{"compound": "AlMo2Mn", "space_group": "F-43m, cubic", "method": "PET-OMat-S (machine-learned potential)", "remark": "not the ground state", "bulk modulus [GPa]": 156}
{"compound": "Cs2AgAuSe2", "space_group": "P-6m2", "method": "vdW-DF3-opt1", "volume [Å³ per atom]": 31}
{"compound": "CoPtNi2Al4", "space_group": "P4mm, tetragonal", "method": "MS0", "remark": "doubtful: it includes the strain energy of another functional's geometry", "formation energy [eV per atom]": -0.8}
{"compound": "Ga4B3N7", "space_group": "R3m, rhombohedral", "method": "HSE06", "volume [Å³ per atom]": 9}
{"compound": "Cs2PtF6", "space_group": "P-3m1, trigonal", "method": "B3LYP", "calculated smallest direct gap [eV]": 5.063}
{"compound": "YB12", "space_group": "Fm-3m, cubic", "method": "PBEsol", "density of states within about 0.4 eV of the Fermi level [states/eV per atom]": 0.076, "shear modulus (Hill average) [GPa]": 206.5, "Young's modulus (Hill average) [GPa]": 474.3, "elastic constant C11 [GPa]": 436.8, "elastic constant C12 [GPa]": 118.8, "elastic constant C44 [GPa]": 246.1}
{"compound": "PuCo2", "space_group": "Fd-3m, cubic", "method": "PBEsol+SOC", "remark": "doubtful", "density of states within about 0.2 eV of the Fermi level [states/eV per atom]": 3.187, "largest spin moment on one atom [μB]": 0.014}
{"compound": "InGaPAs", "space_group": "Pmm2", "system": "+1.6% biaxial strain in the (001) plane, other dimensions held", "method": "HSE06", "calculated smallest direct gap [eV]": 0.939, "energy relative to the unstrained cell [meV/atom]": 5.806, "mean in-plane stress, positive in tension [GPa]": 2.356}
{"compound": "SnSe2", "space_group": "R-3m, rhombohedral", "system": "same cell size and shape as ZrSe2", "method": "r2SCAN+D3(BJ)", "elastic constant C33 [GPa]": 30.27, "elastic constant C44 [GPa]": 6.90, "Poisson's ratio (Hill average)": 0.265}
{"compound": "Zn2InSb2", "space_group": "I4/mmm, tetragonal", "method": "r2SCAN", "lattice constant a [Å]": 4.041, "lattice constant c [Å]": 15.51, "density [g/cm³]": 6.412, "mean distance to the nearest neighbour [Å]": 2.883, "shortest distance from Sb to its first shell of neighbours [Å]": 2.725, "longest distance from Sb to its first shell of neighbours [Å]": 2.725}
{"compound": "LuAgMo2O8", "space_group": "P-3m1", "system": "at 5 GPa", "method": "r2SCAN", "calculated band gap [eV]": 3.2, "measured": "LuAgMo2O8 (scheelite-type, I41/a) at ambient pressure: band gap 3.08 eV"}
{"compound": "CsKNaYCl6", "space_group": "F-43m, cubic", "method": "PET-OMAD-S (machine-learned potential)", "lowest optical phonon at the zone centre (negative if imaginary) [cm⁻¹]": -51.66}